Calculated properties

hybrid DFT (HSE06) predicts that CdCoNiIn (space group F-43m) (remark: not the ground state) has a D(E) averaged from about 0.4 eV below to about 0.4 eV above E_F of 0.292 states/eV per atom, a spin polarisation of the electronic states near the Fermi level of -10.34 % and a largest local magnetic moment (spin contribution) of 1.873 Bohr magnetons.

WC gives tetragonal NiPdSi (space group P4/nmm) a D(E) averaged from about 0.4 eV below to about 0.4 eV above E_F of 0.179 states/eV per atom.

HISS predicts that orthorhombic Ir₅WTi₃Ta₃ (space group Cmm2) (1:1 superlattice) has a D(E) averaged from about 0.4 eV below to about 0.4 eV above E_F of 0.334 states/eV per atom.

SCAN predicts that FeB-type TiSi has a D(E) averaged from about 0.4 eV below to about 0.4 eV above E_F of 0.371 states/eV per atom.